Compound & Case & Theory & Remark & Result \\
\hline
low-density amorphous structure of InGaZnO$_4$ at 5.53 grams per cubic centimetre & O atom (bonded to 1 In, 1 Ga and 1 Zn at 1.89 to 2.04 Å), pristine structure from quench run 7 & r2SCAN meta-GGA & such values missed their lab check; a learned potential made the glass & ¹⁷O quadrupole coupling C_Q (eQV_zz/h) 4.29 MHz; asymmetry parameter of the nuclear quadrupole interaction 0.38 \\
a-InGaZnO (In:Ga:Zn = 4:2:3) & O atom (bonded to 2 In and 2 Zn; 3.50 Å from the defect) at an O vacancy (charge +2; the missing O was bonded to 2 In and 1 Zn; nearest metals Zn at 2.0 Å, In at 2.4 Å, In at 2.6 Å, In at 3.1 Å and Zn at 3.1 Å) & HSE06 on r²SCAN geometries & such values missed their lab check; a learned potential made the glass & ¹⁷O quadrupole coupling C_Q (eQV_zz/h) 2.35 MHz \\
a-InGaZnO (In:Ga:Zn = 1:1:2) & O atom (bonded to 2 Ga and 1 Zn; 2.97 Å from the defect) at an O vacancy holding one H (charge +1; as H on metal; the missing O was bonded to 1 In, 1 Ga and 1 Zn; nearest metals Ga at 1.6 Å, In at 2.1 Å, Zn at 2.4 Å, Zn at 3.2 Å and Zn at 3.3 Å) & HSE06 on r²SCAN geometries & such values missed their lab check; a learned potential made the glass & ¹⁷O quadrupole coupling C_Q (eQV_zz/h) 4.38 MHz \\
In-Ga-O in the amorphous phase (In:Ga at. ratio 1:1) & O atom (bonded to 2 In and 1 Ga at 1.84 to 2.24 Å), pristine structure from quench run 1 & LAK on r²SCAN geometries & such values missed their lab check; a learned potential made the glass & ¹⁷O quadrupole coupling C_Q (eQV_zz/h) 5.31 MHz \\
In-Zn-O in the amorphous phase (In:Zn at. ratio 1:2) & O atom (bonded to 1 In and 3 Zn; 2.94 Å from the defect) at an O vacancy holding one H (charge +1; as H on metal; the missing O was bonded to 3 In and 1 Zn; nearest metals Zn at 2.1 Å, In at 2.1 Å, In at 2.6 Å, In at 3.1 Å and In at 3.2 Å) & HSE06 on r²SCAN geometries & such values missed their lab check; a learned potential made the glass & ¹⁷O quadrupole coupling C_Q (eQV_zz/h) 1.00 MHz \\
a-InGaZnO (In:Ga:Zn = 2:1:2) & O atom (bonded to 2 In and 1 Ga at 1.79 to 2.09 Å), pristine structure from quench run 4 & LAK on r²SCAN geometries & such values missed their lab check; a learned potential made the glass & ¹⁷O quadrupole coupling C_Q (eQV_zz/h) 4.80 MHz \\
amorphous In-Ga-Zn oxide (In:Ga:Zn = 4:1:1) & O atom (bonded to 3 In; 2.59 Å from the defect) at an O vacancy holding one H (charge -1; as H on metal; the missing O was bonded to 4 In; nearest metals In at 1.8 Å, In at 2.0 Å, In at 2.6 Å, In at 2.8 Å and In at 3.4 Å) & LAK on r²SCAN geometries & such values missed their lab check; a learned potential made the glass; it may ionize in a larger cell; metals trap two of the electrons, and in HSE06 such forms are almost never as stable as charge +1 & ¹⁷O quadrupole coupling C_Q (eQV_zz/h) 4.99 MHz \\
In$_2$O$_3$ with an amorphous structure & O atom (bonded to 4 In; 3.13 Å from the defect) at an O vacancy holding two H (charge 0; as two H on metals; the missing O was bonded to 4 In; nearest metals In at 2.0 Å, In at 2.1 Å, In at 2.9 Å, In at 3.2 Å and In at 3.6 Å) & HSE06 on r²SCAN geometries & such values missed their lab check; a learned potential made the glass; the structure isn't a minimum in HSE06; the sign means little, as η is near 1 & ¹⁷O quadrupole coupling C_Q (eQV_zz/h) -2.28 MHz \\
amorphous In-Ga oxide (In:Ga = 2:1) & O atom (of a hydroxyl; neighbours In at 2.17 Å (which has 6 O), In at 2.21 Å (6 O), In at 2.34 Å (6 O); H at 1.007 Å; 1.01 Å from the defect) at interstitial H (charge -1; as a hydroxyl; nearest metals In at 2.4 Å, In at 2.6 Å, In at 2.7 Å, In at 2.8 Å and Ga at 3.1 Å) & HSE06 on r²SCAN geometries & such values missed their lab check; a learned potential made the glass; metals trap two of the electrons, and in HSE06 such forms are almost never as stable as charge +1 & ¹⁷O quadrupole coupling C_Q (eQV_zz/h) -3.59 MHz; asymmetry parameter of the nuclear quadrupole interaction 0.78 \\
In-Ga-O in the amorphous phase (In:Ga at. ratio 1:2) & O atom (bonded to 1 In and 2 Ga; 3.36 Å from the defect) (the higher in coupling of 2 such) at an O vacancy (charge 0; the missing O was bonded to 1 In and 2 Ga; nearest metals Ga at 1.6 Å, Ga at 1.7 Å, In at 2.2 Å, In at 3.3 Å and Ga at 3.5 Å) & HSE06 on r²SCAN geometries & such values missed their lab check; a learned potential made the glass & ¹⁷O quadrupole coupling C_Q (eQV_zz/h) 5.04 MHz \\
In-Zn-O in the amorphous phase (In:Zn at. ratio 1:1) & O atom (bonded to 2 In and 1 Zn; 3.65 Å from the defect) at interstitial H (charge -1; as a hydroxyl; nearest metals In at 2.6 Å, Zn at 2.6 Å, In at 2.6 Å, Zn at 2.7 Å and In at 2.9 Å) & r2SCAN meta-GGA & such values missed their lab check; a learned potential made the glass; it may ionize in a larger cell; metals trap two of the electrons, and in HSE06 such forms are almost never as stable as charge +1; the sign means little, as η is near 1 & ¹⁷O quadrupole coupling C_Q (eQV_zz/h) -5.96 MHz; asymmetry parameter of the nuclear quadrupole interaction 0.95 \\
a-InGaZnO (In:Ga:Zn = 1:1:4) & O atom (bonded to 3 In and 1 Zn; 3.36 Å from the defect) at an O vacancy (charge 0; the missing O was bonded to 2 In and 2 Zn; nearest metals In at 1.8 Å, In at 2.2 Å, Zn at 2.4 Å, Zn at 3.0 Å and Zn at 3.4 Å) & r2SCAN meta-GGA & such values missed their lab check; a learned potential made the glass; it may ionize in a larger cell & ¹⁷O quadrupole coupling C_Q (eQV_zz/h) -2.55 MHz; asymmetry parameter of the nuclear quadrupole interaction 0.58 \\